Computed values

Calculations on Li2MgNi3O6 (C2/m) with r2SCAN yield a mass density of 4.98 g/cm³ and a cohesive energy per atom of 4.70 eV/atom.